Simulation summary

compound, symmetry, case, method, theoretical smallest direct gap [eV]
alpha-BaZrP2O8, -, -, rev-vdW-DF2, 4.413
MgCd5Te6, C222, "[010], [001] shear strain component = +3%", AM05, 0.987
Ba2HfS2Se2, I4/mmm, -, HSE06, 1.436
AlPS4, P222, -, MS-PBEl, 3.329